First-principles data

We ran DFT-PBE on Cl substituting for S (next to 3 Nb) in NbWS4 in P-6m2 (6.25% Cl) and found that its D(E) averaged from about 0.4 eV below to about 0.4 eV above E_F is 0.278 states/eV per atom. We ran DFT-PBEsol on ordered Mg0.5Zn0.5Se in No. 156 and found that its a is 4.086 Å and its lattice parameter c is 6.711 Å. When a substitutional Ti impurity at the Nb site in W2NbHfC3 in No. 160 (1-in-4 replacement) is calculated with DFT (r2SCAN), the D(E) averaged from about 0.4 eV below to about 0.4 eV above E_F is 0.258 states/eV per atom. When the (110) surface of α-Sn in No. 227 (film thickness: 11.5 Å, termination: H) is calculated with DFT-PBEsol, the surface energy referenced to the bulk and molecular H2 is 0.475 J/m^2. When SnSi2Ge3C6 in No. 8 is calculated with SCAN (remark: doubtful: it includes the strain energy of another functional's geometry), the mixing enthalpy with respect to Cm SnSi5C6 and Cm SnGe5C6 is 9.302 meV/atom. When a substitutional In impurity at the Ge site (site 2 of 2) in ScGe2SbTe5 in No. 156 (1-in-8 replacement) is calculated with rVV10, the ΔE_sub is -0.14 eV. When the (11-20) surface of ordered CdS0.5Se0.5 in No. 160 (6.3 Å thick layer) is calculated with rev-vdW-DF2, the ionization energy is 5.85 eV. When a 2D slab of graphite (C) in No. 194 (1L nanosheet) is calculated with rev-vdW-DF2, the cleavage energy E_cl is 0.37 J/m^2.